Computed values

Formula & Symmetry & Functional & Density of states within about 0.4 eV of the Fermi level [states/eV per atom] \\
\hline
cubic PtIn & Pm$\bar{3}$m & DFT-PBEsol & 0.368 \\
tetragonal HfZr$_2$Ag & P4/mmm & DFT-PBEsol & 0.832 \\